Computed values

1. Ag2HgS4Sn (I-42m): DFT-HSE06 volume 24.9 Å^3/atom
2. HgNa2Te2 (P21/m), keeping the In2HgTe2 lattice: DFT-PBEsol mean distance to the closest neighbouring atom 3.069 Å, ⟨d⟩ from the Na site to its 6 NNs 3.211 Å
3. CuGeHf2 (P4/mmm): DFT-PBEsol elastic modulus C13 122.0 GPa, elastic modulus C33 183.9 GPa, elastic modulus C44 79.76 GPa, Poisson's ratio from the Hill-averaged bulk and shear moduli 0.363, isotropic aggregate V_P 3.991 km/s, aggregate shear-wave velocity V_S 1.849 km/s
4. TaTi2W5 (C2/m), (001) biaxial strain, ε = +1.5%: DFT-r2SCAN lowest Γ-point phonon frequency excluding acoustic modes (imaginary reported as negative) 125.5 cm-1
5. BiInO6SbSc (R3), at 2 GPa: DFT-PBEsol volume 13.7 Å^3/atom
6. In4NAs3 (P3m1): DFT-PBEsol D(E) averaged from about 0.2 eV below to about 0.2 eV above E_F 0.102 states/eV per atom
7. Au6In3Nb2Ta (Cmmm): DFT-r2SCAN (remark: without LO-TO splitting) highest optical phonon frequency at Γ 188 cm-1
8. SrMgAl4 (Cmmm): DFT-r2SCAN volume 22.4 Å^3/atom
9. Ba2O4PbSr (P4/mmm): evGW0@r2SCAN calculated energy band gap 2.17 eV
10. Y2SnC (R-3m): optB86b-vdW calculated energy band gap 0.00 eV
11. AsCNbTi (P63mc): PET-MAD-S 1.6 (machine-learned potential) (remark: without LO-TO splitting) highest optical phonon frequency at Γ 547 cm-1
12. Ru2CuNi (Pmm2), on the lattice of Ru2PtNi: DFT-r2SCAN intrinsic resistivity at 300 K 17.8 μΩ-cm
13. Ba3P2O2Se6 (P-3m1), -1.5% biaxial strain in the (0001) plane: PET-OMat-S (machine-learned potential) volume 28.3 Å^3/atom
14. Ge (Cmcm): DFT-PBEsol (remark: without LO-TO splitting) highest optical phonon frequency at Γ 304 cm-1 [measured: Ge (diamond, Fd-3m): highest zone-centre phonon = 300.7 cm⁻¹ (single crystal, 298 K, Raman scattering)]
15. LiNSSr2 (P4/mmm): WC volume 20.2 Å^3/atom
16. Al2AsInP2 (P3m1): DFT-HSE06 electron effective mass m* 0.33 m0
17. ordered Mo0.5W1.5Ta (Cmm2): DFT-PBEsol lowest Γ-point phonon frequency excluding acoustic modes (imaginary reported as negative) 61.01 cm-1, dimensionless electron–phonon coupling λ_el-ph 0.248, electron MFP at 300 K 15.54 nm
18. Mg2Si2PSb3 (C2): DFT-r2SCAN volume 27.5 Å^3/atom
19. Au2HgS3SeSi (Cm): DFT-HSE06 calculated energy band gap 1.57 eV
20. CaO2Sn (Pmmn): SevenNet-0 (machine-learned potential) Voigt–Reuss–Hill shear modulus 12.60 GPa, Young's modulus (Voigt–Reuss–Hill average) 33.03 GPa, Poisson's ratio from the Hill-averaged bulk and shear moduli 0.310, isotropic aggregate V_P 3.426 km/s, aggregate shear-wave velocity V_S 1.797 km/s, θ_D from elastic constants 219.4 K
21. AsCuLa2S5 (Ima2): HISS volume 21.2 Å^3/atom
22. AlCs2ScTe4 (C2), (001) biaxial strain, ε = +3%: DFT-PBEsol E_strain 4.730 meV per atom, mean biaxial stress (tension positive) 0.566 GPa
23. Mo9NbW2 (Immm), (010) biaxial strain, ε = +0.75%: DFT-HSE06 calculated energy band gap 0.00 eV
24. AlInN4Sc2 (Pm), (010) biaxial strain, ε = +0.5%: G0W0+BSE refractive index at 589 nm including excitonic effects 2.614